Computed values

r2SCAN+rVV10 run on ReRu3 (P63/mmc), Mo substituting for Re, 1 in 6 finished: electronic DOS in a window of about ±0.4 eV centered on the Fermi energy = 0.701 states/eV per atom
PBE run on Ti2VTa2C5 (R-3m, no. 166), Pb_Ta, x_Pb = 25% finished: electronic DOS in a window of about ±0.4 eV centered on the Fermi energy = 0.311 states/eV per atom
LDA run on Sn3Ge5CSi3 (P3m1), Al substituting for Ge (site 5 of 5), 20% Al finished: electronic DOS in a window of about ±0.4 eV centered on the Fermi energy = 0.173 states/eV per atom
PBEsol run on WTi4C5 (R-3m), N substituting for C (site 3 of 3), 20% N finished: electronic DOS in a window of about ±0.4 eV centered on the Fermi energy = 0.313 states/eV per atom
PBEsol run on WMoGeSi3 (P4mm) finished: electronic DOS in a window of about ±0.4 eV centered on the Fermi energy = 0.164 states/eV per atom
r²SCAN run on Al4HfZrC5 (R3m), neutral Hf-on-Al antisite (site 2 of 4), 33-atom cell finished: electronic DOS in a window of about ±0.4 eV centered on the Fermi energy = 0.103 states/eV per atom
LDA run on NiSi2 (Immm), In substituting for Si, under +2% of biaxial strain in the (110) plane, 1 in 16 finished: electronic DOS in a window of about ±0.4 eV centered on the Fermi energy = 0.283 states/eV per atom
PBEsol run on In3AlGa2As3Sb3 (P31m, no. 157) finished: electronic DOS in a window of about ±0.4 eV centered on the Fermi energy = 0.125 states/eV per atom, enthalpy of mixing ΔH_mix from the P3m1 end members InGaAsSb and InAlAsSb = 1.331 meV/atom
optB88-vdW run on hcp Cu (P6_3/mmc, no. 194), biaxially strained by -1.2% in the (0001) plane (remark: doubtful) finished: electronic DOS in a window of about ±0.4 eV centered on the Fermi energy = 0.305 states/eV per atom
PBEsol run on Cr4Fe3RuN2 (I4/mmm, no. 139) (remark: doubtful) finished: electronic DOS in a window of about ±0.4 eV centered on the Fermi energy = 1.124 states/eV per atom, near-EF spin polarization = -5.60 %, largest atomic spin magnetic moment = 2.486 μ_B
LDA run on BaIn4Si3 (P4/mmm), neutral In vacancy, 32-atom cell finished: electronic DOS in a window of about ±0.4 eV centered on the Fermi energy = 0.497 states/eV per atom
r²SCAN run on cuprostibite (Cu2Sb), Cu_Sb^{0}, periodic cell with 24 atoms finished: electronic DOS in a window of about ±0.4 eV centered on the Fermi energy = 0.313 states/eV per atom
r²SCAN run on Co (Fm-3m), Ni substituting for Co, 12.5% Ni finished: electronic DOS in a window of about ±0.4 eV centered on the Fermi energy = 0.840 states/eV per atom, near-EF spin polarization = -72.13 %, total magnetic moment per cell = 13.44 μ_B, largest atomic spin magnetic moment = 1.944 μ_B
PBE run on Ti4Al2CN (P-3m1, no. 164), Va_C^{0}, periodic cell with 32 atoms finished: electronic DOS in a window of about ±0.4 eV centered on the Fermi energy = 0.535 states/eV per atom
PBE+D3(BJ) run on ordered TiW0.5Mo0.5S4 (P3m1, no. 156), Cl_S (site 5 of 8), sublattice concentration 1/24 (remark: doubtful) finished: electronic DOS in a window of about ±0.4 eV centered on the Fermi energy = 0.223 states/eV per atom
r²SCAN run on Pt2AgZn (Pmmm, no. 47), Pt_Zn^{0}, 32-atom supercell at +1% (100) epitaxial strain, {100} in tetragonal indexing finished: electronic DOS in a window of about ±0.4 eV centered on the Fermi energy = 0.401 states/eV per atom